Simulation summary

HISS run on Ge2NpPd2 (I4/mmm), (100) slab, 8.2 Å slab (remark: doubtful) finished: density of states within about 0.2 eV of the Fermi level = 0.487 states/eV per atom
DFT-HSE06 run on europium (P6_3/mmc) finished: density of states within about 0.2 eV of the Fermi level = 1.170 states/eV per atom, spin polarisation near the Fermi level = 32.85 %, largest spin moment on one atom = 7.553 μB [experiment: Eu (bcc, Im-3m): ordered moment = 5.9 μB (for Eu, neutron diffraction)]
DFT-r2SCAN run on Ba5Sr4Mg (P4/mmm), (101) surface, 12.9 Å film (remark: doubtful) finished: density of states within about 0.2 eV of the Fermi level = 1.600 states/eV per atom
DFT-PBEsol run on FeMn3 (I4/mmm), (100) slab, 3.5 Å slab (remark: doubtful) finished: density of states within about 0.2 eV of the Fermi level = 1.074 states/eV per atom, spin polarisation near the Fermi level = -34.61 %, largest spin moment on one atom = 3.738 μB